At the r²SCAN with a full core hole level, an O atom (neighbours Ga at 1.81 Å (which has 4 O), Zn at 1.96 Å (4 O), Zn at 1.96 Å (4 O); 2.81 Å from the defect) at an O vacancy (charge 0; the missing O was bonded to 1 In, 1 Ga and 2 Zn; nearest metals In at 1.7 Å, Ga at 1.7 Å, Zn at 2.4 Å, Zn at 2.8 Å and In at 3.6 Å) in InGaZnO$_4$ with an amorphous structure (1 eV broadening, energy scale calibrated to ZnO's measured peak) (remark: such values missed their lab check; a learned potential made the glass) shows an O K-edge absorption onset at a cross section of 0.25 Mb of 531.75 eV, an O K-edge absorption centroid position in the 528–548 eV window of 538.81 eV, a photon energy of the 1st of 5 absorption maxima at the oxygen K edge of 533.0 eV, an energy of the 2nd of 5 maxima in the oxygen K-edge X-ray absorption spectrum of 535.5 eV, a photon energy at the 3rd of 5 O K-edge absorption maxima of 538.9 eV and a location of the 4th of 5 maxima in the O K-edge absorption cross-section of 540.5 eV.
According to HSE06-D3(BJ)//r²SCAN+rVV10, the reaction O-H* + Ru(tmm)(CO)3 → O-Ru(CO)3(tmm·H)* (Ru(tmm)(CO)3 = tricarbonyl(trimethylenemethane)ruthenium) at a full inhibitor layer of 3-hexyne (bound by hexyne + H* → C6H11*; 3.0 per nm²), less one molecule per cell, on hydroxylated monoclinic ZrO2(-111), with 4.5 bridging OH per nm² (1.33 nm² cell) (remark: not checked against measurements; the reference layer relaxed to a lower form) has a TS energy relative to separated reactants of 0.86 eV, an activation energy from the adsorbed state of 1.43 eV, a ΔE‡ shift of the TS level by the inhibitor (inhibited − uninhibited, best site on each) of 0.67 eV and a reaction energy from the separated reactants to the adsorbed products of -0.23 eV.
According to transition-state theory on optB88-vdW//r²SCAN+rVV10, the reaction MoO2(acac)2 → C10H13MoO6* + H* (by C-H scission; MoO2(acac)2 = bis(acetylacetonato)dioxomolybdenum) at a full inhibitor layer of bis(dimethylamino)dimethylsilane (bound by SiMe2(NMe2)2 → SiC6H17N2* + ½ H2; 2.0 per nm²), less one molecule per cell, on bare Mo(110) (1.54 nm² cell, gas at 10 Pa) (remark: not checked against measurements; assumes that the H is carried off; with estimated vibrations) has a log10(r$_{net}$ / s⁻¹) per site at 150 °C, competing reactions neglected of 3.6, a log10(r$_{net}$ / s⁻¹) per site at 250 °C, competing reactions neglected of 4.1 and a log10(r$_{net}$ / s⁻¹) per site at 350 °C, competing reactions neglected of 4.1.
According to rev-vdW-DF2, CH$_3$CHC(C)O(a) → CH$_2$CHC(C)O(a) + H(a) on the Ru(10$\bar{1}$5) facet has a length of the breaking C-H bond in the transition state of 1.62 angstrom, a magnitude of the imaginary vibrational wavenumber at the saddle point, slab kept rigid of 868 1/cm, a transition-state net Bader charge of the adsorbate of -0.97 e and a zero-point energy correction to the forward activation energy of -0.14 eV.
According to HSE, a substitutional Be impurity at the Al site (Be$_\text{Al}$) in magnesium aluminum oxide spinel (space group Fd$\bar{3}$m) (remark: a lower state may be missing; not checked against measurements) has a zero-phonon energy for electron capture at a centre of charge 0 of 5.77 eV, a Franck-Condon shift d$_{FC}$ for capture of an electron by a center of charge 0 of 1.38 eV, an average vibrational quantum for electron capture by a centre of charge 0 of 77 meV, a lower limit on the Huang–Rhys factor for electron capture by a center of charge 0 of 17.9, a classical electron capture barrier for charge state 0 of 3.51 eV and a peak emission energy E$_{em}$ for electron capture at charge 0 (if radiative) of 4.39 eV.
At the r²SCAN+rVV10 level, tetrakis(dimethylamido)hafnium adsorbed on a full inhibitor layer of 1,2,4-triazole (bound by triazole → C2H2N3* + ½ H2; 5.4 per nm²), less one molecule per cell, on bare Cu(111) slab (1.48 nm² cell) (remark: not checked against measurements; a better pose may have been missed; the inhibitors move aside, over an unknown barrier) shows an adsorption energy for molecular (undissociated) adsorption, negative if favourable of -1.58 eV.
According to HSE06 on r²SCAN+rVV10 geometries, ZnO in the NaCl (B1) structure with 4.17% scandium on the metal sites and compensating metal vacancies on 2.08% of them (stress-free, one quasi-random Zn45Sc2O48 cell) (remark: the same calculation in r2SCAN+rVV10 missed its lab check) has a total energy difference with respect to the wurtzite phase of 206.2 meV per formula unit.
According to HSE06-D3(BJ)//r²SCAN+rVV10, tricarbonyl(trimethylenemethane)ruthenium adsorbed on F-terminated amorphous Al$_2$O$_3$ (7.2 F nm⁻²) (1.11 nm² cell) (remark: not checked against measurements; one patch of a glass that a learned potential made; the slab has a lower form) has an adsorption energy for molecular (undissociated) adsorption, negative if favourable of -1.12 eV.